Computed values

At the r²SCAN level, NaCr5Se8 (P-1) shows a calculated band gap of 0.00 eV. At the GGA-PBEsol level, TiNbCo2Sn2 (P-4m2) shows a density of 8.07 g/cm³ and a states at Fermi level of 1.72 per eV per atom. According to r2SCAN+U, LaNi2O6 (P-31m) has a largest atomic moment of 0.16 μB, a magnetisation of 0.11 T, a size of the spin polarisation at Fermi level of 100 % and a lead of parallel spins over the best other order of 11 meV per magnetic atom. At the r2SCAN+U level, Cs2NiO2(O2) (C2/c) shows a magnetic moment of 0.29 μB/atom. According to r²SCAN, DyCu4Pb (F-43m) has a density of 10.65 g/cm³, an energy above competing phases of 129 meV/atom and a states at Fermi level of 0.45 per eV per atom. At the GGA-PBE level, Gd9O6N5 (P2/m) shows a magnetic moment of 0.35 μB/atom. According to an optimally tuned hybrid with spin-orbit coupling, SrB2O3F2 (P31m) has a calculated band gap of 10.90 eV. According to r²SCAN, Mn2OICl (I4mm) has a volume of 22.8 Å³/atom. At the HSE level, Sr2CrNbO6 (Fm-3m) shows a formation energy of -2.91 eV/atom. At the PBEsol against the same mixture level, rhombohedral LaGaO3 (R-3c) (compare: mixture) shows an energy in PBEsol above the mixture of its competing phases of -11 meV per atom. At the r²SCAN level, Sr3Mn2P4 (C2/m) shows a volume of 23.9 Å³/atom. According to r²SCAN, LuTiO3 (R3c) has a magnetic moment of 0.00 μB/atom. According to r2SCAN+U, LiNbO3-type manganese metastannate has a largest atomic moment of 4.18 μB, a magnetisation of 0.00 T and a lead of parallel spins over the best other order of -17 meV per magnetic atom. According to r2SCAN+rVV10, TlPdBr3 (Cmcm) has a formation energy of -0.60 eV/atom. According to r²SCAN, NaFeS2 (I-42d) has a density of 2.59 g/cm³ and a cohesive energy of 3.82 eV/atom. According to r²SCAN, LiLa2NiO6 (R-3) (species: Li) has an energy given off on taking up solid Li of 3.21 eV per Li atom and a mass that the first step takes up as Li of 1.1 %.